Simulation summary

formula  symmetry  method  remark  heat of formation [eV/atom]
Ge7S2Se5  C2/m, no. 12  DFT (LDA)  doubtful: it includes the strain energy of another functional's geometry  -0.26